When the reaction P(SiH3)3(g) → P(SiH3)2* + SiH3* (dissociative adsorption) at neighbouring atoms of two dimers in one row (bare Si and bare Si) on otherwise H-terminated Si(001)-(2×1) (2.36 nm² simulation cell) is calculated with r2SCAN+rVV10, the R(P-Si) in the transition-state geometry, new bond is 2.30 angstrom, the transition-state interatomic distance of the Si–Si bond made in the reaction is 2.75 angstrom, the d(P–Si) at the TS (bond cleaved) is 2.38 angstrom and the lower limit of the transition-state imaginary frequency is 64 cm-1.